formula & space group & case & method & remark & substitution energy [eV] \\
\hline
orthorhombic Pt$_{2}$YGe$_{2}$ & Cmme, no. 67 & substitutional Zn impurity at the Ge site (ZnGe) (4-fold site), 1 in every 12 substituted & HSE06 hybrid DFT & doubtful: it includes the strain energy of another functional's geometry & -0.30 \\
epsilon-InSe & - & substitutional Au impurity at the Se site (AuSe) (site 1 of 2), 1 in every 16 substituted & optB88-vdW & doubtful: it includes the strain energy of another functional's geometry & 1.87 \\
monoclinic TiZnSiO$_{5}$ & Cc, no. 9 & substitutional Al impurity at the Zn site (AlZn), 1 in every 4 substituted & WC & doubtful: it includes the strain energy of another functional's geometry & -1.83 \\
monoclinic Na$_{2}$KPO$_{3}$S & Cm, no. 8 & substitutional Sb impurity at the S site (SbS), 1 in every 4 substituted & GGA-PBEsol & - & 3.69 \\